monoclinic Mg2NbPt3Sb3 [Cc] by r²SCAN shifted to the HSE06 gap → calculated absorption onset energy minus bandgap 0.08 eV, threshold energy for direct absorption of 10 per micrometer 1.20 eV, direct absorption coefficient at 589 nm 37 per μm, ideal PCE at 0.5 μm absorber thickness (direct transitions only) 23.8 %
kesterite-type copper zinc silicon selenide by r²SCAN shifted to the HSE06 gap → calculated absorption onset energy minus bandgap 0.08 eV, threshold energy for direct absorption of 10 per micrometer 2.86 eV, direct absorption coefficient at 589 nm 2.4 per μm, ideal PCE at 0.5 μm absorber thickness (direct transitions only) 21.7 %
trigonal Ge2O7Tl6 [P-3] by r²SCAN shifted to the HSE06 gap → calculated absorption onset energy minus bandgap 0.90 eV, threshold energy for direct absorption of 10 per micrometer 3.69 eV, direct absorption coefficient at 589 nm 0.00 per μm, ideal PCE at 0.5 μm absorber thickness (direct transitions only) 5.6 %
BaCu2SnSe3S [P1] by r²SCAN+rVV10 shifted to the HSE06 gap → calculated absorption onset energy minus bandgap 0.04 eV, threshold energy for direct absorption of 10 per micrometer 2.36 eV, direct absorption coefficient at 589 nm 4.5 per μm, ideal PCE at 0.5 μm absorber thickness (direct transitions only) 26.1 %
TlSnS3 [P-1] by r²SCAN+rVV10 shifted to the HSE06 gap → calculated absorption onset energy minus bandgap 0.34 eV, threshold energy for direct absorption of 10 per micrometer 2.92 eV, direct absorption coefficient at 589 nm 0.00 per μm, ideal PCE at 0.5 μm absorber thickness (direct transitions only) 12.6 %
K2Sm2IrO7 [R-3c] by r²SCAN shifted to the HSE06 gap (remark: 4f levels left out) → calculated absorption onset energy minus bandgap 0.11 eV, threshold energy for direct absorption of 10 per micrometer 2.18 eV, direct absorption coefficient at 589 nm 4.9 per μm, ideal PCE at 0.5 μm absorber thickness (direct transitions only) 20.6 %
monoclinic La2Se4Zn [P21/m] by r²SCAN+rVV10 shifted to the HSE06 gap → calculated absorption onset energy minus bandgap 1.50 eV, threshold energy for direct absorption of 10 per micrometer 2.79 eV, direct absorption coefficient at 589 nm 0.42 per μm, ideal PCE at 0.5 μm absorber thickness (direct transitions only) 6.1 %
C12H8FeMoN2O4 [P21/m] by r²SCAN+rVV10 shifted to the HSE06 gap → calculated absorption onset energy minus bandgap 0.04 eV, threshold energy for direct absorption of 10 per micrometer 1.73 eV, direct absorption coefficient at 589 nm 15 per μm, ideal PCE at 0.5 μm absorber thickness (direct transitions only) 27.8 %